smithsonite (ZnCO3) [R-3c], Ga substituting for Zn, 1 in 8 by DFT (PBEsol) -> lattice constant a 4.672 Å, c 15.02 Å, mean dopant-site bond length (CN = 6) 2.149 Å, lattice volume change on a per-atom basis 1.225 %
TiCrC2 [R-3m, No. 166], neutral missing Cr atom, 28-atom supercell, referenced to the pure elements by DFT (PBEsol) -> ΔEf 4.97 eV
LiH2N [C2, No. 5], S-for-N substitution, 1-in-8 replacement by WC -> total spin magnetic moment of the cell 1 μ_B, largest single-site spin moment (m_max) 0.252 μ_B
schafarzikite-type zinc antimonite, B-for-Zn substitution, 1-in-4 replacement by DFT (PBE) -> mean dopant-site bond length (CN = 6) 2.008 Å, lattice volume change on a per-atom basis -7.106 %
SnSiO4 [C222_1, No. 20], P-for-O substitution (site 1 of 2), 1-in-16 replacement by r2SCAN meta-GGA -> calculated widest band gap in the vicinity of the Fermi level 1.896 eV, calculated HOMO-LUMO gap 1.896 eV
Ba4HfZrSn2O12 [I4/mmm, No. 139] by DFT (PBE) (remark: doubtful) -> hole effective mass mh* harmonically averaged over directions 1.265 m_0
(100) Cs2PdI6 surface [I4/mmm, No. 139], 13.8 Å thick layer by DFT (PBEsol) -> valence band maximum below the vacuum level 5.81 eV
BiTaS4 [Cm, No. 8], neutral missing Bi atom, 36 atoms per supercell by DFT-LDA -> DOS near EF (about ±0.4 eV) 0.283 states/eV per atom
(110) TiNb2CN2 surface [I4mm, No. 107], 8.8 Å thick layer by DFT (PBE) -> γ_surf 1.25 J m-2
W3MoO12 [P4, No. 75], N-for-O substitution (site 6 of 6), 1-in-24 replacement by DFT (PBE) -> calculated widest band gap in the vicinity of the Fermi level 0.272 eV, calculated HOMO-LUMO gap 0.000 eV
CuAu-I GaAlAs2 by DFT (PBEsol) -> lattice constant a 4.012 Å, c 5.669 Å, density ρ 4.486 g/cm³, nearest-neighbor distance averaged over all atoms 2.456 Å, mean interatomic distance between arsenic and its 4 nearest neighbouring atoms 2.456 Å
WRuO4 [Cmmm, No. 65], P-for-O substitution (next to 2 Ru and 1 W), 6.25% P substitution by DFT-LDA -> DOS near EF (about ±0.4 eV) 0.391 states/eV per atom